Calculated properties

| Compound | Symmetry | System | Theory | Longest Sc bond length in the first coordination shell [Å] | Mean transverse normal strain [%] |
|---|---|---|---|---|---|
| orthorhombic ordered Sc₀.₅In₀.₅N | Pmmn, orthorhombic | uniaxial strain ε = -3% along [001] | DFT-r2SCAN | 2.327 | 0.729 |